Simulation summary

crystal & space group & case & method & remark & result \\
\hline
wurtzite aluminum nitride & - & C$_\text{N}$–H$_\text{i}$ complex, charge -1, spin 1/2, about Cs symmetry, nucleus: Al with 3 N at 1.90 to 1.91 Å and 1 C at 1.91 Å, 2.31 Å from the atom with the most spin, mean of 2 alike & PBEsol on HSE06 geometries & this charge is never the stable one; the isotropic part lacks core polarization & a$_{iso}$(²⁷Al) 22.2 MHz; axial part b of the aluminum-27 hyperfine interaction (A∥ = A$_{iso}$ + 2b) 2.42 MHz \\
bare W(100) & - & one impact of a neutral 15 eV He atom, incident along the normal, on a line that passes 1.21 Å from W at the top and 1.58 Å from W at the top, slab at 0 K, depths below the host's highest atom, negative above it & r2SCAN molecular dynamics & one trajectory, not a mean & E$_{kin}$,proj(t = 18.2 fs) 5.22 eV; E$_{kin}$,proj(t = 22.2 fs) 0.96 eV; E$_{kin}$,proj(t = 28.8 fs) 4.31 eV; E$_{kin}$,proj(t = 38.3 fs) 6.75 eV; E$_{kin}$,proj(t = 44.7 fs) 9.88 eV; E$_{kin}$,proj(t = 50.6 fs) 10.52 eV \\
gaseous tert-butanethiol (tBuSH) & - & S atom (bonded to H and C), one molecule in free space & HSE06 ΔSCF on r2SCAN+rVV10 geometries & - & S 2p3/2 CEBE (vs. vacuum, calibrated to one measured line) 168.78 eV; S 2p3/2 core-level shift with respect to S bound to 2 H atoms in gaseous H$_2$S -1.42 eV \\
gaseous HfCp(NMe2) & - & name: (cyclopentadienyl)(dimethylamido)hafnium & r2SCAN-D4//ωB97X-D3(BJ) & - & electronic energy of the triplet state with respect to the singlet state -0.01 eV \\
an isolated pair of neutral N and K atoms & - & lowest electronic state found, spin-unrestricted & scalar-relativistic r2SCAN & - & difference between the numbers of majority- and minority-spin electrons at 0.35 Å 0.00; difference between the numbers of majority- and minority-spin electrons at 0.4 Å 0.00; difference between the numbers of majority- and minority-spin electrons at 0.45 Å 0.00; difference between the numbers of majority- and minority-spin electrons at 0.5 Å 0.00; difference between the numbers of majority- and minority-spin electrons at 0.6 Å 0.00; difference between the numbers of majority- and minority-spin electrons at 0.7 Å 0.00 \\
cobalt disilicide (CoSi$_2$) & Fm$\bar{3}$m, No. 225 & Na diffusion via vacancies, on the Si sublattice, in a pair with one Si vacancy & r²SCAN & - & net Bader charge of the Na atom in the transition state 0.76 e; Na magnetic moment at the saddle point 0.0 Bohr magnetons; relaxation volume ΔV$_{rel}$ at the transition state 4.6 Å³; shortest Na-Co interatomic distance at the saddle point 2.43 angstrom; shortest Na-Si interatomic distance at the saddle point 2.58 angstrom \\
gas-phase DEA reaction CoH(CO)$_2$ + e⁻ → Co(CO)$_2$ + H⁻ & - & - & ωB97M-V//ωB97X-D3(BJ) & not checked against measurements; the double hybrid and the other functionals disagree & thermochemical threshold E$_{th}$(0 K) 1.48 eV \\
polar orthorhombic (Pca21) HfO2 with Si on 6.25% of the cation sites & - & (001) film at -3% biaxial strain, one quasi-random Hf30Si2O64 cell, uniform polarization reversal with oxygen crossing the cation planes, through Pbcm & HSE06 on r2SCAN+rVV10 geometries & not checked against measurements & switching barrier E$_b$ 163.1 meV per formula unit \\
bcc Mo(110) / 1 atomic plane of hcp Ru(0001) / bcc Mo(110) junction & - & written from the bottom layer up, lattice-matched with 14:15:14 surface cells, strains up to 1.8%, close-packed rows misoriented by 11° at the lower interface and 11° at the upper & r²SCAN & an idealized interface; a layer is distorted or partly rebuilt & interlayer spacing at the Ru/top Mo interface 2.19 angstrom; min. Ru-Mo bond distance (Ru to top Mo) 2.47 angstrom \\
loss of one H atom from adsorbed CH$_3$N(CH$_3$)CHC(CH$_2$)O to the Cu(111) surface, leaving CH$_3$N(CH$_2$)CHC(CH$_2$)O* and H* & - & - & RPBE//rev-vdW-DF2 & - & E$_a$ from the adsorbed reactant 0.93 eV \\
amorphous 1:4:1 indium-gallium-zinc oxide & - & O atom (bonded to 2 In and 2 Ga; 3.34 Å from the defect) at interstitial H (charge +1; as a hydroxyl; nearest metals Ga at 2.5 Å, Ga at 2.5 Å, Ga at 2.7 Å, Ga at 2.7 Å and Ga at 2.8 Å) & LAK on r2SCAN geometries & such values missed their lab check; a learned potential made the glass; the sign means little, as η is near 1 & C_Q(¹⁷O) 1.88 MHz \\
MoSi2 & - & step along [1-10] on the (110) surface, C11b structure, unreconstructed, one layer high, from the vicinal (1 1 -1) surface with terraces 7.8 Å wide, third lowest-energy edge termination in PBEsol at midway chemical potentials, whose least coordinated atom is Mo with 5 neighbours, with 1 fewer Si atom per period than the crystal and its terraces would have & GGA-PBEsol & the same calculation in r2SCAN+rVV10 missed its lab check & step-edge formation energy per repeat (Δμ at the centre of the window between the elemental limits) 1522 meV; step line energy at the midpoint of the chemical potential range bounded by the pure elements 337.2 meV/Å; molybdenum-rich step-edge formation energy per repeat (μ_Mo at its pure-element value) 1069 meV; silicon-rich step-edge formation energy per repeat (μ_Si at its pure-element value) 1974 meV \\
initially bare MgO(100) after substitution of 2.8 O per nm², each by 2 F & - & 1.41 nm² surface cell & r2SCAN+rVV10 & a rebuilt layer, which a real surface needn't reach & initial mean Bader charge on lifted surface Mg with 4 bonds to added F 1.74 e; final mean Bader charge on lifted surface Mg with 4 bonds to added F 1.80 e \\
the reaction SiCl2I* → SiClI* + Cl* on Si-terminated NiSi2(111) & - & - & harmonic transition-state theory on rev-vdW-DF2 & this method missed its lab check on barriers & log10 k$_{fwd}$ (s⁻¹) at 200 °C 4.2; log10 k$_{fwd}$ (s⁻¹) at 300 °C 5.7; log10 k$_{fwd}$ (s⁻¹) at 400 °C 6.7; log10(k$_{rev}$/s⁻¹) at 300 °C, per site at unit coverages 5.0 \\
monoclinic gallium oxide & - & diffusion of O-site F via O vacancies, path: the lowest for long-range travel along one line, charge +1 & r²SCAN & a rival form or path lies close; not checked against measurements & activation energy for migration under hydrostatic strain, volume change -1.5% 3.412 eV; activation energy for migration under hydrostatic strain, volume change +1.5% 3.259 eV; activation energy for migration under -2% biaxial strain in the (001) plane 3.595 eV; activation energy for migration under +2% biaxial strain in the (001) plane 3.074 eV; migration energy at -1% strain under uniaxial stress along [100] 3.235 eV; migration energy at +1% strain under uniaxial stress along [100] 3.450 eV \\
amorphous Si3N4 with 4.3 NH2 and 4.3 NH per nm² & - & reaction N-H* + Ru(EtCp)2 → N-Ru(EtCp)* + EtCpH (Ru(EtCp)2 = bis(ethylcyclopentadienyl)ruthenium) at a full inhibitor layer of butylamine (bound by BuNH2 → C4H11N*; 1.7 per nm²), 1.16 nm² cell & ωB97M-V//r2SCAN+rVV10 & not checked against measurements; an unconfirmed saddle; its edge-sharing tetrahedra may be unusually reactive; one patch of a glass that a learned potential made; the slab has a lower form & ΔE$_{TS}$ (vs. separated reactants) 1.89 eV; surface reaction barrier starting from the adsorbed state 3.18 eV; transition-state energy difference between the inhibited and uninhibited surfaces (inhibited − uninhibited, each at its best site) -0.10 eV \\